Simulation summary

With HSE06, we obtain for monoclinic ErSc2In3Se6 (space group C2/m) (remark: 4f levels left out) a computed bandgap energy of 0.68 eV.
Calculations on tetragonal LaIr2Zn2 (space group P4/mmm) with r2SCAN yield a ratio of absorption cross-section to particle volume for a small sphere suspended in water at wavelengths of 400 to 700 nm of 16 μm²/μm³ and a ratio of absorption cross-section to particle volume for a small sphere suspended in water at wavelengths of 700 to 1350 nm of 3.8 μm²/μm³.
Calculations on hexagonal BaMn2Ga9 (space group P6/mmm) with r2SCAN yield a Mn quadrupolar coupling magnitude of 28.0 MHz and a max. NQR freq. (Mn) of 8.39 MHz.
Calculations on orthorhombic GaSb3Se6 (space group Cmc2_1) with r2SCAN+rVV10 yield a ⟨V_Bader⟩(Ga) of 15.1 Å3, a ⟨V_Bader⟩(Sb) of 24.9 Å3 and a ⟨V_Bader⟩(Se) of 33.1 Å3.
With r2SCAN, we obtain for Y2Ag3Zn (space group Pmm2) an E_f of -0.30 eV/atom.
Calculations on monoclinic HfZrSeS5 (space group Pm) with r2SCAN+rVV10 shifted to the HSE06 gap yield a n(589 nm, E ⊥ ab) of 2.80, a nb(589 nm) of 3.15 and a refractive index along the a axis at 589 nm of 3.35.
Calculations on tetragonal Ni6SnTe2 (space group I4mm) with r2SCAN yield a Ni 3d orbital occupancy per atom of 8.9, a Ni 3d-band center vs. EF (occupied states) of -1.91 eV, a Sn 5s orbital occupancy per atom of 1.4, a Sn 5s-band center vs. EF (occupied states) of -8.88 eV, a Sn 5p orbital occupancy per atom of 3.1 and a Sn 5p-band center vs. EF (occupied states) of -4.53 eV.
Calculations on orthorhombic Mg14FeAlO16 (space group Pmmm) with r2SCAN+U yield a bulk modulus of 167 GPa.